DFT results

r²SCAN on HSE06 geometries gives Au replacing Al in α-Al2O3 [R-3c] (charge +1, spin 1/2, about C1 symmetry) a net spin on all the Al atoms of 0.00 electrons, a net spin on all the Au atoms of 0.40 electrons and a net spin on all the O atoms of 0.60 electrons. DD-PBE0 on HSE06 geometries predicts that the complex formed by Ca replacing Al and Li replacing Al in 2H-AlN (charge -2, spin 1/2, about Cs symmetry) has a net spin on all the Al atoms of 0.00 electrons, a net spin on all the Ca atoms of 0.04 electrons, a net spin on all the Li atoms of 0.00 electrons and a net spin on all the N atoms of 0.95 electrons.